Computed values

Calculations on tetragonal ordered AlP0.5Sb0.5 in P-4m2, #115 (+1.2% shear, axes [110] and [001]) with GGA-PBEsol yield a ΔE vs. the undeformed cell of 0.490 meV atom⁻¹ and a shear stress σs of 0.537 GPa.
Calculations on tetragonal BaPd2P2 in P4/mmm, #123 (under an applied pressure of 0.5 GPa) with GGA-PBEsol yield an electronic DOS in a window of about ±0.2 eV centered on the Fermi energy of 0.322 states/eV per atom.
Calculations on TiSiO4 in I41md (-1.5% biaxial strain in the (100) plane) with DFT-LDA yield a calculated band gap Eg of 1.5 eV.
With GGA-PBEsol, we obtain for wurtzite ZnSe (remark: doubtful) a ⟨ε∞⟩ of 7.288. Experiment gives ZnSe (phase not stated) an electronic permittivity of 5.9 (optical dielectric constant).
Calculations on a 2D slab of ReSnS4 with PBEsol+SOC yield a work function φ of 5.6 eV.
Calculations on orthorhombic BiPO4 in Cmcm, #63 (+0.75% isotropic strain within the (010) plane) with HSE06@PBE yield a calculated band gap Eg of 5.2 eV. In the lab, unstrained BiPO4 (phase not stated) shows a band gap of 3.85 eV.
Calculations on SrLa2Sn3O9 in P-3m1 with SevenNet-0 (machine-learned potential) yield a softest optical mode frequency at q = 0 (negative if unstable) of -201.9 cm-1.
With GGA-PBEsol, we obtain for hexagonal La2VMoN4 in P-6m2, #187 (+3% isotropic strain within the (0001) plane) a perpendicular strain ε⊥ along the (0001) normal of -2.536 %.
Calculations on AlN in Fm-3m with HSE yield a calculated band gap Eg of 6.0 eV. Experiment gives AlN (phase not stated) a band gap of 6.2 eV (extrapolated to 0 K, Varshni fit).
With GGA-PBEsol, we obtain for InAl3N3As in P3m1 a cell volume per atom of 14 A^3/atom.
Calculations on trigonal ordered ZnSe0.5Te0.5 in P3m1, #156 with GGA-PBE yield a calculated smallest valence-to-conduction band gap at the same k-point of 0.451 eV. Experimentally, ZnSe0.5Te0.5 (alloy, F-43m) has a band gap of 2.12 eV.
Calculations on In3N2Sb in I-4m2 with MACE-MPA-0 (machine-learned potential) yield a cell volume per atom of 21 A^3/atom.
With MACE-MPA-0 (machine-learned potential), we obtain for AgCo in P-6m2 a softest optical mode frequency at q = 0 (negative if unstable) of 82.49 cm-1.
Calculations on ZnO in F-43m with GGA-PBE yield an a-axis length of 4.619 Å, a mass density of 5.484 g/cc and an average nearest-neighbour interatomic distance of 2.000 Å. In the lab, ZnO (F-43m) shows a = 4.463 Å (zinc blende). In the lab, ZnO (phase not stated) shows a density of 5.68 g/cm³ (single crystal, hexagonal, class 6mm).
With GGA-PBE, we obtain for orthorhombic PtNiGeSi in Pmn2_1, #31 (+2.4% equibiaxial strain in (100), other strain components zero) an average nearest-neighbour interatomic distance of 2.424 Å, a shortest bond length from Ni to its first coordination sphere of 2.470 Å and a longest Ni–neighbour distance in the first coordination sphere of 3.021 Å.
Calculations on trigonal Ge2BiGaS5 in P3m1, #156 (under an applied pressure of 6 GPa) with rev-vdW-DF2 yield an a-axis length of 3.710 Å, a lattice parameter c of 14.51 Å, a mass density of 5.607 g/cc, an average nearest-neighbour interatomic distance of 2.571 Å, a shortest bond length from S to its first coordination sphere of 2.398 Å and a longest S–neighbour distance in the first coordination sphere of 2.931 Å.